Simulation summary

chalcopyrite AgInS2 (I-42d), Ta substituting for In, 1 in 8 by r2SCAN+rVV10 (remark: doubtful: the moment doesn't fit the electron count, so bands are partly filled on this k-mesh) -> net magnetic moment of the simulation cell (spin only) 1.778 μB, maximum local spin moment 0.844 μB
SbSI (C2/m), Te substituting for I, 1 in 12 by LDA (remark: doubtful) -> net magnetic moment of the simulation cell (spin only) 0.493 μB, maximum local spin moment 0.281 μB
Al₄As₃Sb (I4̄2m), Sn at the Sb position (Sn_Sb), substitution level 1/4 by r2SCAN+D3(BJ) (remark: doubtful) -> net magnetic moment of the simulation cell (spin only) 0.333 μB, maximum local spin moment 0.093 μB
B3 beryllium telluride, Pt at the Be position (Pt_Be), substitution level 1/16 by HSE06 (remark: doubtful: the k-mesh, or the interpolation on it, may be too coarse) -> net magnetic moment of the simulation cell (spin only) 0.250 μB, maximum local spin moment 0.082 μB
Ga7AlAs7Sb (R3m), neutral Ga vacancy (site 7 of 7), 48-atom cell by r2SCAN (remark: doubtful) -> net magnetic moment of the simulation cell (spin only) 0.249 μB, maximum local spin moment 0.055 μB
Na₄TiO₄ (sodium orthotitanate) (P1̄), neutral Na vacancy (V_Na) (site 3 of 4), 36-atom simulation cell by PBEsol -> net magnetic moment of the simulation cell (spin only) 1 μB, maximum local spin moment 0.143 μB
chalcopyrite zinc tin diarsenide, Fe at the Sn position (Fe_Sn), substitution level 1/10 by r2SCAN -> net magnetic moment of the simulation cell (spin only) 4 μB, maximum local spin moment 3.445 μB
Rb2Ag2ZrSe2Te2 (C2), neutral Se-on-Ag antisite (site 2 of 2), 36-atom cell by r2SCAN -> net magnetic moment of the simulation cell (spin only) 1 μB, maximum local spin moment 0.142 μB
Al₂Ga₂P₃As (Cmm2), neutral Al-on-As antisite (Al_As), 32-atom simulation cell by SCAN -> net magnetic moment of the simulation cell (spin only) 2 μB, maximum local spin moment 0.164 μB
V₃Ba₂O₉ (P2₁), Ta at the vanadium position (Ta_V) (site 2 of 3), substitution level 1/6 by r2SCAN+D3(BJ)-ATM -> net magnetic moment of the simulation cell (spin only) 2 μB, maximum local spin moment 0.769 μB
CrLaP₂O₈ (P3̄), neutral O vacancy (V_O) (3-fold site), 36-atom simulation cell by r2SCAN -> net magnetic moment of the simulation cell (spin only) 9 μB, maximum local spin moment 2.564 μB
delafossite silver indium oxide, Rh at the Ag position (Rh_Ag), substitution level 1/7 by BLYP -> net magnetic moment of the simulation cell (spin only) 2.074 μB, maximum local spin moment 1.521 μB